Calculated properties

r²SCAN+U shifted to the HSE06 gap predicts that Ca2Mn(BO3)2 in P-1 has a direct absorption onset at α = 1 μm⁻¹ of 5.47 eV, a calculated blueshift of the absorption onset from the bandgap of 0.82 eV, a direct absorption onset at α = 10 μm⁻¹ of 6.62 eV, an optical absorption coefficient for vertical transitions at a wavelength of 589 nm of 0.00 per μm and a limiting efficiency of a 0.5-micrometre-thick solar cell based on the direct absorption spectrum of 0.0 %.
r²SCAN shifted to the HSE06 gap gives Sr2ScNbO6 in C2/m a direct absorption onset at α = 1 μm⁻¹ of 4.77 eV, a calculated blueshift of the absorption onset from the bandgap of 0.27 eV, a direct absorption onset at α = 10 μm⁻¹ of 5.01 eV, an optical absorption coefficient for vertical transitions at a wavelength of 589 nm of 0.00 per μm and a limiting efficiency of a 0.5-micrometre-thick solar cell based on the direct absorption spectrum of 0.0 %.
r²SCAN shifted to the HSE06 gap gives Ba3SrMg4F16 in Cm a direct absorption onset at α = 1 μm⁻¹ of 9.28 eV, a calculated blueshift of the absorption onset from the bandgap of 0.16 eV, a direct absorption onset at α = 10 μm⁻¹ of 9.95 eV, an optical absorption coefficient for vertical transitions at a wavelength of 589 nm of 0.00 per μm and a limiting efficiency of a 0.5-micrometre-thick solar cell based on the direct absorption spectrum of 0.0 %.
r²SCAN+rVV10 shifted to the HSE06 gap gives C15H16N4O4 in C2221 a direct absorption onset at α = 1 μm⁻¹ of 3.38 eV, a calculated blueshift of the absorption onset from the bandgap of 0.14 eV, a direct absorption onset at α = 10 μm⁻¹ of 3.38 eV, an optical absorption coefficient for vertical transitions at a wavelength of 589 nm of 0.00 per μm and a limiting efficiency of a 0.5-micrometre-thick solar cell based on the direct absorption spectrum of 1.8 %.
r²SCAN shifted to the HSE06 gap gives Bi2O(SO4)2 in P-1 a direct absorption onset at α = 1 μm⁻¹ of 5.53 eV, a calculated blueshift of the absorption onset from the bandgap of 0.33 eV, a direct absorption onset at α = 10 μm⁻¹ of 5.74 eV, an optical absorption coefficient for vertical transitions at a wavelength of 589 nm of 0.00 per μm and a limiting efficiency of a 0.5-micrometre-thick solar cell based on the direct absorption spectrum of 0.0 %.
r²SCAN+U shifted to the HSE06 gap gives BaSrFe4O8 in Imm2 a direct absorption onset at α = 1 μm⁻¹ of 4.61 eV, a calculated blueshift of the absorption onset from the bandgap of 0.07 eV, a direct absorption onset at α = 10 μm⁻¹ of 4.70 eV, an optical absorption coefficient for vertical transitions at a wavelength of 589 nm of 0.00 per μm and a limiting efficiency of a 0.5-micrometre-thick solar cell based on the direct absorption spectrum of 0.0 %.
r²SCAN+rVV10 shifted to the HSE06 gap gives C3H16As2N2O8 in C2/c a direct absorption onset at α = 1 μm⁻¹ of 6.91 eV, a calculated blueshift of the absorption onset from the bandgap of 0.42 eV, a direct absorption onset at α = 10 μm⁻¹ of 7.23 eV, an optical absorption coefficient for vertical transitions at a wavelength of 589 nm of 0.00 per μm and a limiting efficiency of a 0.5-micrometre-thick solar cell based on the direct absorption spectrum of 0.0 %.
r²SCAN+U+rVV10 shifted to the HSE06 gap gives Cr3SBr4Cl3 in P3m1 a direct absorption onset at α = 1 μm⁻¹ of 2.84 eV, a calculated blueshift of the absorption onset from the bandgap of 0.11 eV, a direct absorption onset at α = 10 μm⁻¹ of 2.94 eV, an optical absorption coefficient for vertical transitions at a wavelength of 589 nm of 0.00 per μm and a limiting efficiency of a 0.5-micrometre-thick solar cell based on the direct absorption spectrum of 6.2 %.